| Crystal | Functional | Remark | Result |
|---|---|---|---|
| disilicon dinitride oxide (110)/tetragonal zirconia (100) stack, fit 2 | r²SCAN+rVV10 | - | work of separation W$_{sep}$ 2.47 J m⁻²; minimum distance across the interface d$_{min}$ 1.61 Å; interface dipole Δ 1.81 eV |
| aluminum (110)/InGa$_3$N$_4$ (010) [wurtzite (11-20)] stack | r²SCAN+rVV10 | this method failed a lab check: work of separation | work of separation W$_{sep}$ 2.06 J m⁻² |